First-principles data

When Ti2W3O12 (Pbcn) is calculated with WC, the calculated bandgap energy is 0.00 eV.
We ran r²SCAN on Sc4S3 (Cmmm) ((001) in-plane biaxial strain of -3%) and found that its lattice constant a is 7.023 Å, its b-axis length is 9.908 Å, its length of lattice vector c is 3.727 Å, its ρ is 3.535 g/cm³, its mean nearest-neighbor separation is 2.494 Å and its shortest bond length from S to its first coordination sphere is 2.477 Å.
We ran r²SCAN on Mo4WAl (C2/m) ((001) in-plane biaxial strain of -1%) and found that its largest Mo–ligand distance in the first coordination shell is 3.231 Å and its ε⊥ (normal to the (001) plane) is 0.839 %.
When Sc2V3Cu (R-3m) is calculated with GGA-PBEsol, the cell volume per atom is 15.7 Å3/atom.
We ran r²SCAN on Zr2VAu (P4/mmm) and found that its ρ is 9.438 g/cm³, its mean nearest-neighbor separation is 2.880 Å, its lattice constant a is 3.338 Å, its length of lattice vector c is 6.795 Å and its average V-site bond length (8 nearest neighbors) is 2.850 Å.
When ordered Sc2Si1.5Ge0.5O7 (R-3m) is calculated with MS-B86bl (remark: doubtful: it includes the strain energy of another functional's geometry), the ΔHf is -2.86 eV atom⁻¹.
We ran PBEsol+SOC on Fe2Te3 (iron(III) telluride) (R-3) and found that its largest atomic spin magnetic moment is 2.082 μB and its maximum on-site orbital magnetic moment (absolute value) is 0.088 μB.
When RbCuMnTe2 (I-4m2) is calculated with LDA, the largest atomic spin magnetic moment is 4.006 μB.
We ran PET-MAD-S 1.6 (machine-learned potential) on TiPd6Bi (P4/mmm) and found that its cell volume per atom is 16.1 Å3/atom.
We ran GGA-PBEsol on Pt4MgGa5 (Cm) and found that its average DOS within approximately ±0.2 eV of the Fermi level is 0.259 states/eV per atom.
We ran HSE03 on Ir2As3N (P21) (at the lattice parameters of Ir2P3N) and found that its calculated bandgap energy is 0.70 eV.
When NbW2Al (P4/mmm) (P4/mmm-type order, 67% pairs of dissimilar atoms) is calculated with TM (remark: doubtful: it includes the strain energy of another functional's geometry), the total energy with respect to the I4/mmm-ordered phase is -66.74 meV atom⁻¹.
We ran PET-OMAD-S (machine-learned potential) on SrAg2S2 (I4/mmm) and found that its softest optical mode frequency at q = 0 (negative if unstable) is 44.52 1/cm.
We ran GGA-PBEsol on LuBiC3N6 (R3) and found that its conduction-band effective mass is 1.18 m_e.
When HfIr (P4/mmm) is calculated with mBEEF, the cell volume per atom is 16.6 Å3/atom.
We ran rMS-RPBEl on Sc3RhCo2 (I4/mmm) (I4/mmm-type order, 56% pairs of dissimilar atoms) (remark: doubtful: it includes the strain energy of another functional's geometry) and found that its ΔHf is -0.54 eV atom⁻¹.